[PET-OMAD-S (machine-learned potential)] ordered Sn0.25Si0.75C (P3m1): lowest optical phonon at the zone centre (negative if imaginary) = 109.2 cm⁻¹
[PET-MAD-S 1.6 (machine-learned potential)] tantalum niobium tungsten carbide (Ta2NbW2C5) (R-3m): lowest optical phonon at the zone centre (negative if imaginary) = 59.87 cm⁻¹
[PET-OMat-S (machine-learned potential)] potassium iron telluride (KFeTe2) (C2/c): lowest optical phonon at the zone centre (negative if imaginary) = 34.00 cm⁻¹
[SevenNet-l3i5 (machine-learned potential)] intermetallic FeCdIn8 (C222) (remark: doubtful: it relaxed to a cell whose proportions differ from the given one's by over 8%): lowest optical phonon at the zone centre (negative if imaginary) = 15.63 cm⁻¹
[RPBE] SnSe, sheet: lowest optical phonon at the zone centre (negative if imaginary) = 39.27 cm⁻¹
[PET-MAD-S 1.6 (machine-learned potential)] gallium vanadium sulfide (GaVS4) (Cmmm): lowest optical phonon at the zone centre (negative if imaginary) = -127.0 cm⁻¹
[MEAM (force field)] Co4Cu (Cm): lowest optical phonon at the zone centre (negative if imaginary) = 95.84 cm⁻¹
[PBEsol] intermetallic LiIrZn2 (Fm-3m): lowest optical phonon at the zone centre (negative if imaginary) = 170.2 cm⁻¹
[PBEsol] HfGeO4 (C2/m), on the lattice of HfTiO4: lowest optical phonon at the zone centre (negative if imaginary) = 65.31 cm⁻¹, mean electronic relative permittivity = 3.911, long-wavelength refractive index (mean over directions) = 1.978
[Stillinger-Weber (force field)] 4H-ZnS (P63mc), -0.75% biaxial strain in the (0001) plane: lowest optical phonon at the zone centre (negative if imaginary) = 56.27 cm⁻¹
[PET-OMat-S (machine-learned potential)] ruthenium cobalt nickel silicide (Ru2CoNiSi8) (P2/m): lowest optical phonon at the zone centre (negative if imaginary) = -115.5 cm⁻¹
[LDA] 1T-TiSe2, biaxially strained by +1% in the (0001) plane: lowest optical phonon at the zone centre (negative if imaginary) = 143.7 cm⁻¹